Calculations on Be at the Ga position complexed with an O-site vacancy in monoclinic Ga2O3 (6 O around the Ga site (mean 2.00 Å) and 3 Ga around the O site (mean 1.87 Å), M = 1 μ_B for charge 0, 0 μ_B for charge -1, charge 0 in its metastable form) with HISS (remark: one charge is never the lowest (negative U); the host also self-traps holes; such values missed their lab check) yield a PL FWHM (0 K, hole capture, initial charge -1) of 0.55 eV.

With HSE, we obtain for a vacancy of C next to interstitial H in 4H-SiC (space group P63mc) (on the quasi-cubic site of C, net spin 1 μB at charge 0 and 0 μB at charge -1) (remark: such values missed their lab check) a PL FWHM (0 K, hole capture, initial charge -1) of 0.40 eV.

With HISS, we obtain for Ba at the Hf position complexed with F at the O position in monoclinic HfO2 (at the O site with 3 Hf neighbors (average distance 2.08 Å), spin moment 1 μB in the +2 charge state and 0 μB in the +1 charge state) (remark: such values missed their lab check) a PL band width W(0 K) for electron capture by the +2 state of 0.58 eV.

Calculations on Re on Ti's site in rutile TiO2 (space group P42/mnm) (net spin 1 μB at charge +2 and 2 μB at charge +1, in a metastable form at charge +1) with HISS (remark: depends on the cell's size; such values missed their lab check) yield a PL band width W(0 K) for electron capture by the +2 state of 0.51 eV.

Calculations on Ge at the Zn position in ZnSe (total magnetic moment 0 μB for q = +2 and 1 μB for q = +1) with r²SCAN (remark: such values missed their lab check) yield a PL band width W(0 K) for electron capture by the +2 state of 0.26 eV.

With HSE, we obtain for Bi at the Y position in cubic Y2O3 (at the Y site with 6 O neighbors (average distance 2.28 Å), spin moment 0 μB in the +2 charge state and 1 μB in the +1 charge state) (remark: one charge is never the lowest (negative U); such values missed their lab check) a PL band width W(0 K) for electron capture by the +2 state of 0.69 eV.

Calculations on As at the Al position in α-Al2O3 (space group R-3c, no. 167) (total magnetic moment 0 μB for q = +2 and 1 μB for q = +1) with HSE (remark: one charge is never the lowest (negative U); such values missed their lab check) yield a PL band width W(0 K) for electron capture by the +2 state of 0.97 eV and a PL FWHM (0 K, hole capture, initial charge +1) of 0.85 eV.

Calculations on Mn at the B position in c-BN (M_tot = 1 μ_B at q = +1, M_tot = 2 μ_B at q = 0, metastable state at q = 0) with DD-r2SCAN (remark: a lower electronic state was found; such values missed their lab check) yield a PL band width W(0 K) for electron capture by the +1 state of 0.52 eV and a PL FWHM (0 K, hole capture, initial charge 0) of 0.55 eV.

With HISS, we obtain for an O-site vacancy complexed with a H interstitial in HfZrO4 (space group Pc, no. 7) (O site, 2 Hf + 1 Zr neighbours at a mean 2.11 Å, net moment 0 μB at charge +3 and 1 μB at charge +2) (remark: one charge is never the lowest (negative U); the pair isn't bound at some charges; such values missed their lab check) a PL band width W(0 K) for electron capture by the +3 state of 0.50 eV.

Calculations on a vacancy of Si in ZrSiO4 (space group I41/amd) (net spin 0 μB at charge -2 and 1 μB at charge -3, in a metastable form at charge -3) with DD-r2SCAN (remark: one charge is never the lowest (negative U); such values missed their lab check) yield a PL FWHM (0 K, hole capture, initial charge -3) of 0.55 eV.

Calculations on Mg on Si's site next to a vacancy of O in alpha-quartz SiO2 (space group P3221) (net spin 1 μB at charge +1 and 0 μB at charge 0) with HSE (remark: such values missed their lab check) yield a PL band width W(0 K) for electron capture by the +1 state of 0.70 eV.

Calculations on a substitutional C dopant complexed with a substitutional N dopant in Ge (total magnetic moment 1 μB for q = 0 and 0 μB for q = -1) with DD-r2SCAN (remark: such values missed their lab check) yield a PL band width W(0 K) for electron capture by the 0 state of 0.11 eV and a PL FWHM (0 K, hole capture, initial charge -1) of 0.11 eV.